Simulation summary

YAgSSe (P2₁), pressure: 6 GPa
functional: PBEsol
electron effective mass: 0.50 m_0

CsKTeSe (P3m1), +2.4% uniaxial strain along [11-20], other dimensions held
functional: r2SCAN
electron effective mass: 0.37 m_0

C₁₄H₁₂Br₄ (P1̄), pressure: 1.5 GPa
functional: rVV10
electron effective mass: 0.85 m_0

ordered ZnS₀.₅Se₀.₅ (Cm), +0.5% uniaxial strain parallel to [100]
functional: MS2
electron effective mass: 0.16 m_0

BiAs₃Se₆ (P2₁/m), (001) plane strained biaxially by +0.75%
functional: r2SCAN
electron effective mass: 0.23 m_0

Cd₅ZnSSe₅ (P3m1), (0001) plane strained biaxially by -1%
functional: PBEsol
electron effective mass: 0.06 m_0

ordered Mg₀.₂₅Cd₀.₅Hg₀.₂₅Te (P3m1)
functional: r2SCAN
electron effective mass: 0.08 m_0

C₁₁H₁₅CuCl₂N₂O₂ (P1)
functional: r2SCAN+D3(BJ)-ATM
remark: doubtful: the result may have an error that comes from the set-up or the analysis
electron effective mass: 7.86 m_0

RuFeP4 (P2/m), +2% biaxial strain in the (001) plane, other dimensions held
functional: HSE06
electron effective mass: 0.73 m_0

In₂Se₅ (Cc), under uniaxial strain of -3% in the [100] direction, other dimensions fixed
functional: r2SCAN+D3(BJ)
electron effective mass: 0.33 m_0

magnesium titanate (P4mm)
functional: r2SCAN+rVV10
remark: doubtful
electron effective mass: 1.01 m_0

Mg₄ZnCdO₆ (C2), +2% uniaxial strain parallel to [010]
functional: PBEsol
electron effective mass: 0.27 m_0

LiZnCdGaSe₄ (I4̄)
functional: r2SCAN
electron effective mass: 0.17 m_0

CdAl2O4 (P-42m)
functional: rSCAN
electron effective mass: 0.37 m_0

Sc₂GeS₄ (Fd3̄m)
functional: HSE06
electron effective mass: 0.60 m_0

BaZrN₂ (I4̄2d)
functional: HSE06
electron effective mass: 0.39 m_0

C₁₀H₂₄Cu₂N₄O₈ (P1̄)
functional: TPSS
remark: not the ground state; doubtful
electron effective mass: 3.95 m_0

YGaAl₂N₄ (C2/m), fixed InGaAl₂N₄ cell
functional: TASK
electron effective mass: 0.45 m_0

lithium trisilicate (Pbcm), -0.8% uniaxial strain parallel to [100]
functional: r2SCAN+rVV10
electron effective mass: 0.54 m_0

SrLu₂HfO₆ (R3̄), (0001) plane strained biaxially by -1%
functional: r2SCAN
electron effective mass: 0.46 m_0

Ca₂CoO₃Br (P4/nmm)
functional: r2SCAN
electron effective mass: 0.47 m_0

C2Cl4N3As (Cmcm)
functional: LDA
electron effective mass: 1.43 m_0

arsenic pentachloride (C2/m), pressure: 0.5 GPa
functional: r2SCAN+D3(BJ)
electron effective mass: 0.50 m_0

tetragonal yttrium niobate (I4₁/a), (001) plane strained biaxially by +2%
functional: PBEsol
electron effective mass: 2.04 m_0

IrBiSe (P2₁3)
functional: r2SCAN
electron effective mass: 0.31 m_0

PbHg₂SeTe₂ (P3m1)
functional: r2SCAN
remark: doubtful: the gap is so narrow that the bands may be inverted
electron effective mass: 0.18 m_0

BeCdSnO₄ (I4̄)
functional: r2SCAN
electron effective mass: 0.28 m_0

CaGeF₆ (P3̄1c)
functional: PBEsol
electron effective mass: 0.72 m_0

COSe (R3m)
functional: rVV10
remark: doubtful
electron effective mass: 1.27 m_0

NaLi2AgI4 (Ama2)
functional: PBEsol
electron effective mass: 0.28 m_0

Ge2SeTe (Pmn21)
functional: MGGAC
electron effective mass: 0.30 m_0

MgHg₂Te₃ (Cc)
functional: WC
electron effective mass: 0.04 m_0